Computed values

r2SCAN predicts that Ba4CoCuSi6 in Fmm2 has a magnetic moment of 0.13 μB per atom. HSE06 gives Li2MnGeSe4 in I-42m a magnetic moment of 0.62 μB per atom. N12 gives MnIr3Al2 in P-3m1 (parallel spins) a magnetic moment of 0.67 μB per atom. r2SCAN gives SrVNiAs2 in I-4m2 a magnetic moment of 0.23 μB per atom. mBEEF gives Hf2MoCo6Al3 in P4/mmm (remark: doubtful) a magnetic moment of 0.46 μB per atom. PBEsol gives InZnVF6 in P312 ((0001)-layered antiferromagnetic order) a magnetic moment of 0.00 μB per atom. HISS gives Ta4IrRhCo2 in Amm2 (in the unit cell of Zr4IrRhCo2) a magnetic moment of 0.51 μB per atom. r2SCAN gives Gd3MgCd12 in P-6m2 a magnetic moment of 1.42 μB per atom. r2SCAN predicts that M-EuTaO4 has a magnetic moment of 1.00 μB per atom. PBEsol+SOC predicts that CaLaFe4Ge4 in P4/mmm has a magnetic moment of 0.88 μB per atom. MS0 predicts that Fe3Ni in P63/mmc (at 8 GPa) has a magnetic moment of 2.08 μB per atom. LDA gives MnTiMoCo in P4mm a magnetic moment of 0.60 μB per atom. HISS predicts that DyTlSe2 in R-3m (remark: doubtful: the run may have ended in a false, metastable or unconverged electronic or spin state) has a magnetic moment of 1.24 μB per atom. r2SCAN gives Li2NiBr5 in Cm (+1.6% biaxial strain parallel to (010)) a magnetic moment of 0.00 μB per atom. LDA predicts that ScMnPt2 in P4/mmm (-3.6% biaxial strain parallel to (001)) has a magnetic moment of 0.92 μB per atom. optPBE-vdW gives TlUF6 in R-3 a magnetic moment of 0.12 μB per atom.